Simulation summary

Compound, Symmetry, Case, Theory, Remark, Result
amorphous In-Ga-Zn oxide (In:Ga:Zn = 3:1:2), -, "O atom (bonded to 1 In, 1 Ga and 2 Zn; 3.82 Å from the defect) at interstitial H (charge +1; as a hydroxyl; nearest metals In at 2.5 Å, Zn at 2.5 Å, Zn at 2.5 Å, Ga at 2.7 Å and Ga at 3.0 Å)", HSE06 on r2SCAN geometries, such values missed their lab check; a learned potential made the glass, ¹⁷O quadrupole coupling C_Q (eQV_zz/h) 2.78 MHz
amorphous hydrogenated silicon-rich nitride (SiN:H) with 13 atomic percent hydrogen (simulation cell Si52N56H16), -, "reaction Si-N + H2O → Si-OH + H-N of one molecule with one Si-N bond, at one 1.73 Å bond picked as typical, with the attacked Si bonded to 1 H, 2 N and 1 Si, and the leaving N to 3 Si at angles of 108° and 127° to the bond, with the molecule beside it, before it reacts", r2SCAN+rVV10, the glass is a bond-switching model; other bonds change too, Si(attacked)–N(leaving) distance 1.73 Å; internuclear distance r between the attacked silicon and the oxygen of the attacking molecule 4.16 Å; O(molecule)–H(transferred) distance 0.97 Å; distance d(N–H) between the leaving and transferred atoms 4.72 Å
gas-phase dissociative ionization e⁻ + Mo(tBu)Cl5 → Mo(tBu)Cl4 + Cl⁺ + 2 e⁻, -, -, r2SCAN-D4//ωB97X-D3(BJ), not checked against measurements; the neutral has a lower form, thermodynamic energy threshold E_thr at 0 K 14.67 eV
amorphous In-Ga-Zn oxide (In:Ga:Zn = 4:1:1), -, "O atom (bonded to 3 In; 3.69 Å from the defect) at an O vacancy holding one H (charge -1; as H on metal; the missing O was bonded to 3 In and 1 Ga; nearest metals In at 1.6 Å, In at 1.7 Å, In at 2.5 Å, In at 3.3 Å and In at 3.4 Å)", LAK on r2SCAN geometries, "such values missed their lab check; a learned potential made the glass; it may ionize in a larger cell; metals trap two of the electrons, and in HSE06 such forms are almost never as stable as charge +1", ¹⁷O quadrupole coupling C_Q (eQV_zz/h) 5.31 MHz
SiCl2F2* ⟶ SiClF2* + Cl* at the Si-terminated (011) facet of IrSi (lattice constants b < a < c), -, -, RPBE//rev-vdW-DF2, not checked against measurements, "reaction energy relative to isolated adsorbed species, without coadsorbate interactions -1.35 eV"
cleavage of the Si–Si bond in the Si cluster model Si(SiH3)2(OH)-SiH3 by aqueous HF2⁻, -, "4 further explicit waters, etchant at 1 mol/L, associative path", ωB97M-V/SMD//B3LYP-D4, this method missed its lab check; the change with temperature is unreliable, Gibbs energy of activation at 80 °C taken as the largest increase from the reactants or any preceding minimum 83.5 kJ mol⁻¹; log10(k_Eyring/s⁻¹) per bond at 80 °C with 1 mol/L etchant 0.5
aqueous reaction with reactants Si(OH)2(CH3)(OSiH3) and NH3 and products Si(OH)2(CH3)(NH2) and SiH3(OH), -, "undissociated molecules at 1 mol/L in pure water, no explicit solvent", PBE0-D3(BJ)/SMD//B3LYP-D4, checked against only a few measurements, ΔG at 25 °C 52.2 kJ mol⁻¹
wurtzite AlN, P63mc, "C on N's site next to interstitial H, charge -1, spin 1/2, about Cs symmetry, nucleus: Al with 4 N at 1.85 to 1.90 Å, 4.06 Å from the atom with the most spin, mean of 2 alike", PBEsol on HSE06 geometries, this charge is never the stable one, aluminum-27 nuclear quadrupole coupling eQV_zz/h -2.83 MHz; site spin magnetisation (Voronoi-cell integration) 0.006 electrons
CH2CH2OH adsorbed on Ni(111), -, -, rev-vdW-DF2, -, minimum adsorbate–surface C–Ni distance 1.97 Å; minimum adsorbate–surface O–Ni distance 2.06 Å; maximum C-H bond length within the adsorbate 1.11 Å; d(C–C) in the adsorbate 1.50 Å; C-O bond length of the adsorbed species 1.47 Å; O-H bond length of the adsorbed species 0.98 Å
intact Hf–O bond near the amorphous HfO2/amorphous In3GaZn2O8 interface, -, "1.7 Å into the amorphous HfO2 from interface 1, total charge 0, reaction: among the atoms of Hf-O + H2, a step that breaks Zn-O and H-H and forms In-H, Zn-O and O-H", HISS + transition-state theory with a kT/h prefactor, one path at one site in one model; a more direct path may be much lower; not checked against measurements, "log10(k_forward [s⁻¹]), ZPE included, at 125 °C 7.8; log10(k_forward [s⁻¹]), ZPE included, at 400 °C 10.1; log10 of the ZPE-corrected reverse rate constant in s⁻¹ at 125 °C 5.6; log10 of the ZPE-corrected reverse rate constant in s⁻¹ at 400 °C 8.8"
[BiF2(OH)(H2O)2] in water, -, "distorted square pyramidal, singlet", ωB97M-V/SMD//B3LYP-D4 with no outer waters, -, smallest Wiberg bond order among the Bi–F bonds 0.45; largest WBI among the Bi–F bonds 0.46; Wiberg bond order of the Bi–hydroxide bond 0.68; minimum bismuth–water Wiberg bond index 0.15; highest WBI among the Bi–H2O bonds 0.16
reaction CH3NH2* → CH2NH2* + H* on Si-terminated ZrSi2(021) (axes c < a < b), -, -, harmonic transition-state theory on rev-vdW-DF2, this method missed its lab check on barriers, "200 °C forward rate constant, log10(k/s⁻¹) 1.5; 300 °C forward rate constant, log10(k/s⁻¹) 3.4; 400 °C forward rate constant, log10(k/s⁻¹) 4.7; log10 of the reverse rate constant in s⁻¹ at 300 °C, per site at unit coverages -2.8; log10 of the fraction of gas-phase collisions with the surface that lead to reaction at 300 °C -4.7"
alpha-quartz SiO2, "P3221, no. 154", "As replacing O, net spin 1 μB at charge +2 and 0 μB at charge +1, in a metastable form at charge +2", DFT (r2SCAN), the spin is unsure; a lower state was found; from an extrapolated curve; such values missed their lab check, "reorganisation energy λ for q = +2, starting at the q = +1 equilibrium geometry 1.18 eV; Huang–Rhys factor S for relaxation in charge state +2 from the geometry of charge state +1 51"
"InGaZnO4 (amorphous, low density, 5.53 g/cm³)", -, "O atom (bonded to 2 In and 2 Zn; 3.65 Å from the defect) at an O vacancy holding two H (charge 0; as two H on metals; the missing O was bonded to 3 In and 1 Ga; nearest metals Ga at 1.9 Å, In at 2.3 Å, In at 2.4 Å, In at 2.8 Å and In at 3.6 Å)", HSE06 on r2SCAN geometries, such values missed their lab check; a learned potential made the glass; includes a lasting rearrangement of the glass, ¹⁷O quadrupole coupling C_Q (eQV_zz/h) -2.11 MHz
amorphous oxide with a metal composition of In:Ga:Zn = 1:3:6, -, "Zn atom (bonded to 5 O; 3.39 Å from the defect) at an O vacancy (charge +2; the missing O was bonded to 1 Ga and 3 Zn; nearest metals Zn at 1.9 Å, Zn at 2.4 Å, Ga at 2.8 Å, Zn at 3.0 Å and Zn at 3.1 Å)", DFT (r2SCAN), such values missed their lab check; a learned potential made the glass, ⁶⁷Zn quadrupolar coupling constant C_Q 13.3 MHz; quadrupolar asymmetry 0.25
HCl on a fluorinated β-Ga2O3(010) slab with 2.9 terminal and 8.7 bridging F per square nanometre, -, "coverage 0.73 per nm², intact", RPA@PBEsol//r2SCAN+rVV10, "not checked against measurements; partly dissociated, with a bond stretched by over 18%; the surface is metastable, as it has a lower form", "adsorption energy, defined as E(adsorbate/surface) − E(surface) − E(free adsorbate) -0.72 eV"
diamond cubic Si, Fd-3m, "As on Si's site next to interstitial C, net spin 1 μB at charge 0 and 0 μB at charge -1", hybrid DFT (HSE06), "it has rearranged away from the named sites; from an extrapolated curve; such barriers missed their lab check, and real ones can be far lower", "height of the crossing point above the initial-state minimum in the configuration coordinate diagram, hole capture at q = -1 1.90 eV"
Mo(110) surface with a 1/2 ML (2×1) oxygen overlayer in threefold sites, -, "surface Mo atom (bonded to O and 10 Mo, and to N of the adsorbate; 1.0 Å below the adsorbate-free surface's top heavy atom) beside the adsorbed product of the step SiMe3(NMe2) → SiMe3* + NMe2*, coverage 0.89 per nm²", r2SCAN ΔSCF on r2SCAN+rVV10 geometries, "its lab check passed, but had no case like this; the product may have lower forms", molybdenum 3d5/2 electron binding energy below the Fermi level after calibration against a single experimental peak 228.20 eV; ΔBE(Mo 3d5/2) vs. the substrate peak 0.30 eV; Mo 3d5/2 initial-state shift vs. the substrate line 0.38 eV; final-state (screening) contribution to the Mo 3d5/2 binding energy shift from the substrate line -0.08 eV
carbon-bridged OSG (SiCOH) with bridging CH2:O = 1:3 (model Si32C16O48H32), -, "reaction Si-O + H2 → Si-H + H-O of one molecule with one Si-O bond, mean over 3 typical bonds", r2SCAN+rVV10, this method missed its lab check on reaction energies; the glass is a bond-switching model, overall reaction energy from the free gas molecule and guest-free glass to the product (negative if downhill) 1.78 eV
the gas-phase dissociative electron attachment e⁻ + ZrOF2 → ZrOF⁻ + F, -, -, PBE0-D3(BJ)//ωB97X-D3(BJ), not checked against measurements, thermodynamic energy threshold E_thr at 0 K 5.03 eV
gas-phase dissociative ionization e⁻ + ZnEt2(SMe2) → ZnEt(SMe2)⁺ + C2H5 + 2 e⁻, -, -, PBE0-D3(BJ)//ωB97X-D3(BJ), not checked against measurements, thermodynamic energy threshold E_thr at 0 K 7.67 eV
Al, Fm-3m, W on Al's site at the top of the slip by 1/6[11-2] on (111), DFT (r2SCAN), -, "d_min(W–X) at the site nearest the fault plane, X = any neighboring atom 2.716 Å; nearest-neighbor distance of W far from the fault 2.767 Å; ΔV_rel at a site remote from the fault plane -2.9 Å³"
polar o-ZrO2 co-doped on the cation sublattice with In (12.5%) and Nb (12.5%), -, "stress-free, one quasi-random Zr24In4Nb4O64 cell", DFT (r2SCAN), not checked against measurements, "bulk modulus (Voigt–Reuss–Hill average) 167 GPa; Hill average of the shear modulus, μH 94 GPa"
wurtzite GaN with Si on 6.25% of the cation sites and compensating vacancies on 2.08% of the cation sites, -, "stress-free, one quasi-random Ga44Si3N48 cell", HSE06 on r2SCAN+rVV10 geometries, this method missed its lab check, calculated band gap (counting any defect levels) 2.3 eV
organosilicate glass (SiCOH) with one methyl group to three Si (modelled as Si30C10O55H30), -, "one CO molecule, at one cell's lowest site, centred 3.34 Å from the nearest atom of the undisturbed glass, closest contact C to H 2.93 Å", PBE0-D3(BJ) on r2SCAN+rVV10 geometries, not checked against measurements; the glass is a bond-switching model, "incorporation energy E_inc (free-gas reference, negative means bound) -0.30 eV"
SiH4 adsorbed on the silicon-terminated (112) face of tetragonal MoSi2 already covered with 19.4 molybdenum atoms per square nanometer, -, 1.24 nm² cell, optB88-vdW//rev-vdW-DF2, the same calculation in rev-vdW-DF2 missed its lab check on clean surfaces; the surface itself rearranges; it may split as it lands; it binds differently on the clean surface, coverage-induced change in adsorption energy from the clean surface (positive if weaker) -2.08 eV
"aqueous cleavage of the Si-O bond of Si(OH)-O at a corner of the prism Si6O9, on the edge between its two triangles, whose other corners bear H (a cluster model of SiO2) by HF with H3O⁺", -, "3 further explicit waters, etchant at 1 mol/L, its parts already together, associative path", PBE0-D3(BJ)/SMD//B3LYP-D4, this method missed its lab check; the change with temperature is unreliable, common logarithm of the transition-state theory (TST) rate per bond per second with 1 molar pre-associated etchant at 80 °C 0.7
bare Ru(0001), -, "reaction Ru(tmm)(CO)3 → Ru(tmm)(CO)2* + CO* (Ru(tmm)(CO)3 = tricarbonyl(trimethylenemethane)ruthenium) at a full inhibitor layer of ethanethiol (bound by EtSH → C2H5S* + ½ H2; 6.3 per nm²), less one molecule per cell,, 1.57 nm² cell", optB88-vdW//r2SCAN+rVV10, "not checked against measurements; a spectator ligand has slipped on or left its metal; the inhibitors move aside, over an unknown barrier", energy of the adsorbed products relative to the separated reactants 0.37 eV
La7Rh3, P63mc, r2SCAN structure, PBEsol + Boltzmann transport with a constant relaxation time, the same calculation in r2SCAN missed its lab check on Hall coefficients for a constant mean free path, low-field ordinary Hall constant at 295 K for a field applied along the a direction (positive if hole-like) 4.50 ×10⁻¹⁰ m³/C; low-field ordinary Hall coefficient RH at 295 K for B ∥ c 7.11 ×10⁻¹⁰ m³/C; directionally averaged low-field Hall coefficient R0 at T = 295 K 5.37 ×10⁻¹⁰ m³/C
bare W(110), -, "reaction BuNH2 → C4H10N* + H* (by C-H scission; BuNH2 = butylamine), 1.13 nm² cell", r2SCAN+rVV10, this method missed its lab check on barriers, Ea from the adsorbed state 0.55 eV; transition-state energy relative to the separated reactants -1.25 eV
alpha-PdBi2, C2/m, "r2SCAN structure, axes b < c < a", DFT (r2SCAN), -, "resistivity scaling figure of merit ρλ (constant-λ approximation, from orientation-averaged σ) 17.5 ×10⁻¹⁶ Ω m²"
a-In-Ga-O (cation ratio In:Ga = 2:1), -, "In atom (bonded to 6 O; 3.95 Å from the defect) at an O vacancy holding one H (charge -1; as H on metal; the missing O was bonded to 2 In and 1 Ga; nearest metals In at 1.4 Å, In at 1.9 Å, Ga at 2.2 Å, In at 3.4 Å and In at 3.4 Å)", DFT (r2SCAN), "such values missed their lab check, which had only other elements; a learned potential made the glass; metals trap two of the electrons, and in HSE06 such forms are almost never as stable as charge +1; the sign means little, as η is near 1", indium-115 quadrupolar coupling C_Q 184 MHz; quadrupolar asymmetry 0.92